| compound | symmetry | system | functional | remark | result |
|---|---|---|---|---|---|
| clean Mo(110) | - | reaction MoCl5 → MoCl4* + Cl* at a full inhibitor layer of pyridine (bound by pyridine → C5H4N* + ½ H2; 4.6 per nm²), less one molecule per cell,, lateral cell area 1.54 nm², under 10 Pa of gas | transition-state theory on r2SCAN+rVV10 | not checked against measurements; an upper limit; the adsorbed precursor is ionized, so this holds only at about one per cell; with estimated vibrations | log10 of the site-normalised net rate (s⁻¹) at 250 °C, parallel reactions not considered 4.1; log10 of the site-normalised net rate (s⁻¹) at 400 °C, parallel reactions not considered 4.1; log10 of the site-normalised net rate (s⁻¹) at 550 °C, parallel reactions not considered 4.0 |
| ordered Hf$_{0.5}$Zr$_{0.5}$O$_2$ | No. 7 | point defect Fe$_\text{Hf}$, polar orthorhombic phase, Hf and Zr in alternate (001) planes, charge +2, spin 2, about C1 symmetry, nucleus: O with 1 Fe at 1.88 Å, 1 Hf at 2.16 Å and 1 Zr at 2.33 Å, 1.88 Å from the atom with the most spin | r2SCAN on HSE06 geometries | a lower, rearranged state exists; the ground state is unsure | ∫(ρ↑ − ρ↓) dV over the atom's Voronoi cell 0.430 electrons |
| Ni$_2$SrP$_2$ | No. 139 | structure optimized with r2SCAN | DFT-r2SCAN | - | v$_F$ (Fermi-surface average) 5.30 ×10⁵ m/s |
| amorphous InGaZnO4 | - | O atom (bonded to 1 In, 1 Ga and 2 Zn; 2.87 Å from the defect) at interstitial H (charge -1; as H on metal; nearest metals In at 1.8 Å, In at 2.0 Å, Ga at 2.7 Å, Zn at 2.7 Å and Zn at 3.0 Å) | DFT-r2SCAN | such values missed their lab check; a learned potential made the glass; usually not the lowest form at this charge; includes a lasting rearrangement of the glass | C_Q (e²qQ/h) of ¹⁷O 2.92 MHz; EFG asymmetry parameter η 0.60 |
| reaction 8 Mo(s) + (CH3)2NNH2(g) → 2 Mo2C(s) + 2 Mo2N(s) + 4 H2(g) | - | - | optB88-vdW//rev-vdW-DF2 | not checked against measurements | electronic energy of reaction -3.06 eV; ΔG$_{rxn}$ (200 °C, each gas at 1 bar) -5.60 eV; ΔG$_{rxn}$ (300 °C, each gas at 1 bar) -5.93 eV; ΔG$_{rxn}$ (400 °C, each gas at 1 bar) -6.28 eV |
| gas-phase dissociative ionization e⁻ + GaCl2(Me-amd) → GaCl2 + Me-amd⁺ (rearranged) + 2 e⁻ | - | Me-amd: N,N'-dimethylacetamidinato | r2SCAN-D4//ωB97X-D3(BJ) | not checked against measurements | 0 K thermochemical threshold energy 12.16 eV |
| Si adatom on a freestanding 2H-WSe$_2$ monolayer | - | - | DFT-HSE06 | - | most stable charge state for E$_F$ at midgap 0.00 e; highest accessible stable charge state q 2 e; lower end of the range of stable charges 0.00 e |
| amorphous Si3N4 with 4.3 NH2 and 4.3 NH per nm² | - | Hf atom (in Cl3Hf; bonded to 3 Cl, and to 3 N of the surface) of the adsorbed product of the step N-H* + HfCl4 → N-HfCl3* + HCl, coverage 0.86 per nm² | r2SCAN on r2SCAN+rVV10 geometries | one small patch, and a learned potential made the glass; the surface is metastable, as it has a lower form; the product may have lower forms; less sure, as electrons probably drifted into a level that the hole pulls down | q$_{Bader}$(Hf) with the core hole (hole charge included) 2.40 e; change in adsorbate Bader electron population from the ground state to the core-hole state (overestimates electron transfer) 0.47 |
| reaction (CH3)2NNH2* → N(CH3)2* + NH2* on Ru(0001) precovered with 1.9 (EtCp) per nm² | - | 1.59 nm² surface supercell | r2SCAN+rVV10//rev-vdW-DF2 | the same calculation in rev-vdW-DF2 missed its lab check on clean surfaces' barriers; any barrier to entering the layer is left out | apparent activation energy relative to the gas-phase reactant -0.99 eV |
| CO adsorbed on Al/Ir-terminated IrAl(110) | - | 1.02 nm² surface supercell | RPBE//rev-vdW-DF2 | not checked against measurements; a forced packing, past saturation | average E$_{ads}$ at 12.7 adsorbates/nm², negative for exothermic adsorption -0.63 eV; average E$_{ads}$ at 13.7 adsorbates/nm², negative for exothermic adsorption -0.45 eV; average E$_{ads}$ at 15.6 adsorbates/nm², negative for exothermic adsorption -0.16 eV |
| clean MgO(100) | - | N atom (bonded to 2 C and Zr) of intact adsorbed Zr(NEtMe)4, 0.71 nm⁻² coverage | HSE06 ΔSCF on r2SCAN+rVV10 geometries | its lab check passed, but had no case like this | N 1s binding energy (referenced to the vacuum level of the adsorbate-free surface, calibrated to one measured line) 401.74 eV |
| α-quartz SiO$_2$ | No. 154 | V$_\text{O}$-B$_\text{Si}$, spin-polarized, total moment 1 μB at charge state 0 and 0 μB at charge state -1 | HSE06 + one-dimensional multiphonon theory | the pair isn't bound at some charges; one vibration describes it poorly; other routes probably dominate; such values missed their lab check badly, and real capture can be far faster | hole-capture cross section of the -1 charge state at 300 K, direct multiphonon process 1.4e-21 cm²; hole-capture cross section of the -1 charge state at 150 K, direct multiphonon process 6.1e-22 cm²; hole-capture cross section of the -1 charge state at 450 K, direct multiphonon process 4.5e-21 cm²; direct multiphonon rate coefficient for hole capture at T = 300 K into the defect with initial charge q = -1 7.9e-15 cm³/s; thermal activation energy of σ$_p$ near 300 K, hole capture by the defect in charge state -1 0.06 eV |
| aqueous conversion of [HfCl3(H2O)5]⁺ (dodecahedral, singlet) to [HfCl3(H2O)4]⁺ (pentagonal bipyramidal, singlet) | - | H₂O(l) used to balance the equation | ωB97M-V/SMD//B3LYP-D4 with no outer waters | not checked against measurements | standard Gibbs free energy change at 25 °C -14.0 kJ mol⁻¹ |
| (100) crystal plane of beta-phase ZrF$_4$, as a surface | - | ligand transfer F* + CCl4 → Cl* + CFCl3, which hands Cl to a top Zr atom (originally bonded to 6 F), surface unit cell of 1.54 nm² | r2SCAN+rVV10 | - | bond distance of the new Cl–Zr bond in the final state 2.32 Å |
| solid Hf(C16H34N2O2)(OiPr)2 (C16H34N2O2 has SMILES CN(CCN(C)CC([O-])C(C)(C)C)CC([O-])C(C)(C)C) | - | hypothetical molecular crystal isostructural with its titanium counterpart, space group P-1, 2 formula units per primitive cell | r2SCAN+rVV10//rev-vdW-DF2 | the same calculation in rev-vdW-DF2 missed its lab check on differences between like compounds | electronic sublimation energy (no vibrational corrections) 146.1 kJ mol⁻¹; sublimation enthalpy at 298 K, estimated as the static lattice energy magnitude minus 2RT 141.2 kJ mol⁻¹ |
| cubic In$_2$O$_3$ | - | point defect P$_\text{O}$, charge state +5, off-site P (interstitial–vacancy-like), free-carrier scattering neglected, defect concentration 1×10²⁰ cm⁻³ | r2SCAN + T-matrix and Boltzmann transport | this method missed its lab check on dopants that give free carriers; the defect's scattering is probably a little low; may not be converged in the phonon mesh; rough, as an atom is too loosely held to be harmonic | lattice thermal conductivity at 300 K with defect scattering from force-constant changes only 5.52 W/m·K |